Formula	Symmetry	Functional	Distance to the next valence band [eV]
monoclinic Ca2MgSb2	P21/c, monoclinic	r²SCAN+rVV10	0.13
orthorhombic Ba2SrCrN4	Pmmn, orthorhombic	r2SCAN	0.11
monoclinic Bi(SO4)F	C2/m, monoclinic	r2SCAN	0.14
orthorhombic C4H5N2SCl	Cmcm, orthorhombic	r²SCAN+rVV10	0.00
orthorhombic Ba2PdH6	Cmce, orthorhombic	r2SCAN	0.00
tetragonal YSc(AsO4)2	I-4m2, tetragonal	r2SCAN	0.05
rhombohedral Li2AgRhBr6	R3, rhombohedral	r2SCAN	0.00
orthorhombic K2Ga2As2O7	Imm2, orthorhombic	r2SCAN	0.55
C14H26N4	P-1	r²SCAN+rVV10	1.66
BaTe3O8	C2/c	r2SCAN	0.00
CaBi2O(PO4)2	Pnma	r2SCAN	0.00
triclinic Sr7V4Te12O41	P-1, triclinic	r2SCAN	0.00
orthorhombic BaAl2Te4	Cccm, orthorhombic	r²SCAN+rVV10	0.00
tetragonal barium copper sulfide fluoride	P4/nmm, tetragonal	r2SCAN	0.00
triclinic C15H15N3S	P-1, triclinic	r²SCAN+rVV10	0.00
monoclinic K2MgHfTe4	P2/m, monoclinic	r²SCAN+rVV10	0.01